Calculated properties

Within PBEsol, Sc3Sb2Te in P63/mmc (+1% uniaxial strain along [1-100]) is found to have an atomic volume of 24.7 Å³/atom.